First-principles data

Compound & Space group & System & Theory & Remark & Energy of substitution [eV] \\
\hline
B$_2$Rh$_2$Sr & Fddd, No. 70 & Ta-on-Sr substitution (Ta$_\text{Sr}$), 1 in 8 & PBEsol & - & 3.90 \\
Y6Zn5Sn & C2/m & In substituting for Zn (site 2 of 3), 1 in 10 & MACE-MPA-0 (machine-learned potential) & - & -0.28 \\
Cr3Si-type Nb$_3$Rh & - & Mo-on-Rh substitution (Mo$_\text{Rh}$), 1 in 8 & vdW-DF-cx & doubtful: it includes the strain energy of another functional's geometry & 1.06 \\
A15 PdV$_3$ & Pm$\bar{3}$n, No. 223 & As-on-Pd substitution (As$_\text{Pd}$), 1 in 8 & r²SCAN & - & -1.73 \\
Ba$_4$Bi$_3$KO & Fmmm, No. 69 & Y-on-Ba substitution (Y$_\text{Ba}$), 1 in 16 & SG4 & doubtful: it includes the strain energy of another functional's geometry & 0.31 \\
Mo$_3$Se$_3$Te$_5$W & P3m1, No. 156 & Sb-on-Se substitution (Sb$_\text{Se}$) (site 2 of 3), 1 in 9 & rev-vdW-DF2 & - & 1.50 \\
Al$_2$In$_5$Sb$_7$ & Cm, No. 8 & Cd-on-In substitution (Cd$_\text{In}$) (site 1 of 5), 1 in 15 & r2SCAN+D3(BJ) & - & 0.64 \\
AuKS$_3$ & C2/c, No. 15 & Sr-on-K substitution (Sr$_\text{K}$), 1 in 6 & PBEsol & - & -0.65 \\
Ba$_2$O$_7$Si$_2$Zn & C2/c, No. 15 & S-on-O substitution (S$_\text{O}$) (site 4 of 4), 1 in 14 & r2SCAN-L & doubtful: it includes the strain energy of another functional's geometry & 3.11 \\
Na$_5$NpO$_6$ & C2/m, No. 12 & F-on-O substitution (F$_\text{O}$) (site 1 of 2), 1 in 18 & HSE06 & doubtful: it includes the strain energy of another functional's geometry & -2.78 \\
hexagonal gallium(III) sulfide & - & Co-on-Ga substitution (Co$_\text{Ga}$) (site 1 of 2), 1 in 12 & HSE06 & - & 1.04 \\
scandium aluminate perovskite & - & Er-on-Sc substitution (Er$_\text{Sc}$), 1 in 8 & PET-OMat-S (machine-learned potential) & - & -0.26 \\